Simulation summary

DFT (r2SCAN) predicts that Cu2In (space group #227) has a lattice constant a of 7.056 Å.
DFT (PBEsol) predicts that Zn substituting for Pd (site 4 of 5) in Sc3Pd12In (space group P4/mmm) (8.33% Zn) has a density of states within about 0.4 eV of the Fermi level of 0.423 states/eV per atom.
DFT (r2SCAN) gives a fluorine-for-oxygen substitution in Sc3GaO (space group #221) (substituted fraction x = 1/7) a lattice constant a of 4.347 Å, a mean distance from the doped site to its 6 nearest neighbours of 2.228 Å and a change in volume per atom of 0.711 %.
SevenNet-0 (machine-learned potential) predicts that a lead-for-sodium substitution in N-phase NaNbO3 (substituted fraction x = 1/8) has a substitution energy of 1.78 eV.
PET-MAD-S 1.6 (machine-learned potential) predicts that Hf5NbRu6 (space group #71) has a shear modulus (Hill average) of 78.82 GPa, a Young's modulus (Hill average) of 201.4 GPa, a Poisson's ratio (Hill average) of 0.277, a longitudinal speed of sound in a polycrystal of 4.423 km/s, a transverse speed of sound in a polycrystal of 2.455 km/s and an elastic Debye temperature of 317.6 K.
vdW-DF-cx gives a (010) film of Ga (thickness ≈ 12 Å, In substituted for the outermost Ga) (remark: doubtful) a density of states within about 0.2 eV of the Fermi level of 0.398 states/eV per atom.
DFT (PBEsol) gives an iron-for-aluminum substitution (14-fold site) in RhPtNiAl3 (space group #99) (with 16.7% iron) a density of states within about 0.4 eV of the Fermi level of 0.558 states/eV per atom, a spin polarisation near the Fermi level of -28.05 %, a net spin moment of the cell of 3.534 μB and a largest spin moment on one atom of 2.883 μB.
hybrid DFT (HSE06) gives the (11-20) CaTlSbCl6 surface (space group #149) (slab thickness = 7.0 Å) a calculated smallest direct gap of 4.272 eV.
DFT (PBEsol) predicts that Mo2Ru3Ni (space group #187) has a density of states within about 0.4 eV of the Fermi level of 1.164 states/eV per atom, a spin polarisation near the Fermi level of -2.66 % and a largest spin moment on one atom of 0.133 μB.
TPSS predicts that Cu2InGaS4 (space group I-42m) (remark: doubtful: it includes the strain energy of another functional's geometry) has an energy of formation of -0.48 eV/atom.
hybrid DFT (HSE06) predicts that a cadmium-for-copper substitution in Y2CuTe (space group #11) (substituted fraction x = 1/8) has a density of states within about 0.4 eV of the Fermi level of 0.530 states/eV per atom.
rMS-RPBEl gives the (100) Al5NP3As surface (space group #44) (slab thickness = 7.5 Å) a calculated smallest direct gap of 1.276 eV.
DFT (r2SCAN) predicts that Pd3TeSe3 (space group #8) has a density of states within about 0.4 eV of the Fermi level of 0.484 states/eV per atom, a shear modulus (Hill average) of 22.87 GPa, a Young's modulus (Hill average) of 62.28 GPa, an energy of mixing from Pd3Te4 and Pd3Se4 in the C2/m structure of 9.999 meV/atom, a Poisson's ratio (Hill average) of 0.362 and a longitudinal speed of sound in a polycrystal of 3.680 km/s.
DFT (PBEsol) gives the (110) CsClF surface (space group #139) (slab thickness = 9.0 Å) an ionization energy of 6.05 eV.
DFT (PBEsol) gives a lead-for-tin substitution (site 1 of 4) in Ba2Ga3Sn5 (space group #21) (substituted fraction x = 1/15) a density of states within about 0.4 eV of the Fermi level of 0.442 states/eV per atom.
DFT (r2SCAN) predicts that a silver-for-aluminum substitution in Ti2AlC MAX phase (substituted fraction x = 1/8) has a lattice constant a of 3.053 Å, a lattice constant c of 13.80 Å, a mean distance from the doped site to its 12 nearest neighbours of 2.987 Å and a change in volume per atom of 0.466 %.